First-principles data

scalar-relativistic MP2 predicts that a single gas-phase pair of neutral He and Se atoms (ΔE = E_pair − ΣE_atom, lowest electronic state identified) (remark: not checked against measurements) has a two-body interaction energy at 2.2 Å separation of 0.390 eV, a two-body interaction energy at 2.4 Å separation of 0.193 eV, a two-body interaction energy at 2.6 Å separation of 0.091 eV and a two-body interaction energy at 2.8 Å separation of 0.039 eV.